formula & system & functional & remark & result \\
\hline
aqueous SiH$_3$-SnH$_3$ + HF reaction (Si–Sn cleavage, SiGeSn cluster model) & 3 further explicit waters, etchant at 1 mol/L, associative path & ωB97M-V/SMD//B3LYP-D4 & this method missed its lab check; no saddle was found, so a constrained structure stands in for it & Gibbs energy at 25 °C of the second transition state, where the silicon–tin bond breaks, referenced to infinitely separated reactants 78.0 kJ mol⁻¹ \\
pristine Mo(110) & C atom (in C6H18HfN3; bonded to 3 H and N; C-N 1.45 Å) of the adsorbed product of the step Hf(NMe2)4 → Hf(NMe2)3* + NMe2*, coverage 0.89 per nm² & r2SCAN ΔSCF on r2SCAN+rVV10 geometries & not checked against measurements; the product may have lower forms; the hole is probably overscreened in this small cell; a charge-transfer final state, so the main line may lie higher & binding-energy shift ΔE$_B$ of the C 1s level from that of C bound to 3 H and N in gaseous Hf[N(CH3)2]4 after addition of the adsorbate-free surface's work function φ -0.46 eV; final-state (screening) part of the C 1s shift (relative to C bonded to 3 H and N in gaseous Hf(NMe2)4, after adding the adsorbate-free surface's work function) -1.71 eV \\
C on Si's site near the interface of nitrided SiO2 on 4H-SiC(11-20) & 2.3 Å into the 4H-SiC from interface 2, at a site bonded to 3 C + 1 N & hybrid DFT (HSE06) & one site in one model; shallow levels aren't counted & energetically favoured defect charge q throughout the energy gap of 4H-SiC 0.00 e \\
Zn-Ti co-doped wurtzite GaN with 16.7% Zn and 16.7% Ti on the cation sites & (0001) film at +2% biaxial strain, one quasi-random Ga32Zn8Ti8N48 cell & DFT-PBEsol & not checked against measurements & a lattice parameter 3.275 angstrom; cell length c 5.111 angstrom \\
amorphous InGaZnO$_4$ cooled from the melt at 270 K/ps & hydroxyl's H at interstitial H (charge +1) & LAK on r2SCAN geometries & such values missed their lab check, which had only other elements; a learned potential made the glass; some sites include a lasting rearrangement of the glass & size of the quadrupole coupling C_Q of ²H (mean over the 6 sites where its O is bonded to 1 In, 1 Ga and 1 Zn) 0.234 MHz; average absolute value of C_Q(²H) across the 5 O–H sites whose O has 1 In and 2 Zn bonded neighbors 0.243 MHz \\
Ru(dmbd) adsorbed on Al-terminated RuAl(100) & dmbd: 2,3-dimethylbutadiene & rev-vdW-DF2 & - & shortest adsorbate-to-substrate Ru–Al bond distance 2.42 angstrom; shortest Ru_ads–Ru_surf distance 2.83 angstrom; largest Ru-C bond length inside the adsorbate 2.21 angstrom; length of the longest C-C bond within the adsorbed species 1.51 angstrom \\
L10 PtZn & r2SCAN structure & r2SCAN + Boltzmann transport with a constant mean free path & this method missed its lab check & ordinary low-field Hall coefficient R$_H$ for B ∥ a at 295 K (negative for electrons) -0.125 ×10⁻¹⁰ m³/C; low-field ordinary R$_H$ (295 K, H ∥ c) 3.75 ×10⁻¹⁰ m³/C; orientationally averaged weak-field ordinary Hall coefficient at 295 K 1.17 ×10⁻¹⁰ m³/C \\
thermal ALD of NiAl on Al/Ni-terminated NiAl(110) from NiCp(NO), then Al(N(CH3)2)3, then H2 & doses: 10 Pa for 2 s then 100 Pa for 10 s then 100 Pa for 10 s, with 5 s purges & a mean-field microkinetic model on r2SCAN+rVV10//rev-vdW-DF2 (worse than guessing on published processes) & this model missed its lab check; the model has no sink for the precursor's carbon, so any that stays limits growth; saturation is unsure, as dense layers rebuild the surface; no growth of NiAl, with solid Al2O3 favoured; that may be false, as this functional puts deposition too far uphill & net Al growth per cycle at 200 °C 0.00 atoms/nm²; net Ni growth per cycle at 200 °C 0.00 atoms/nm² \\
Cu vacancy on the Al/Cu-terminated (001) surface of C2/m CuAl & ideal cut, lowest-energy termination, cell with β = 125° & DFT (r2SCAN) & this method missed its lab check on pure metals' adatoms; a lower path may exist & hopping barrier across [0$\bar{1}$0] 1.98 eV; activation energy for diffusion perpendicular to [0$\bar{1}$0] (formation + migration), stoichiometric crystal at 300 °C 2.19 eV \\
a free-standing (011) film of 8 cation layers cut from monoclinic (P21/c) HfO2 & at +3% biaxial strain, bare & HSE06 on r2SCAN+rVV10 geometries & this method missed its lab check; the k-mesh can miss a band edge & ionization energy (IE) from the bulk VBM to the mean vacuum level of the two faces 6.92 eV \\
F-covered monoclinic ZrO$_2$($\bar{1}$11), 18.0 F atoms/nm² & ligand transfer F* + SiCl2(CH3)2 → Cl* + SiFCl(CH3)2, which hands Cl to a top Zr atom (originally bonded to 5 F and 3 O), 1.33 nm² cell & ωB97M-V//r2SCAN+rVV10 & not checked against measurements; the product has a lower form; the starting site has a lower form; the surface is metastable, as it has a lower form & E$_{rxn}$, isolated reactants to isolated products 0.72 eV; product desorption energy 1.29 eV \\
the gas-phase dissociative electron attachment e⁻ + Si(nPr) → Si + nPr⁻ & - & ωB97M-V//ωB97X-D3(BJ) & not checked against measurements & thermodynamic threshold (T = 0 K) 2.94 eV \\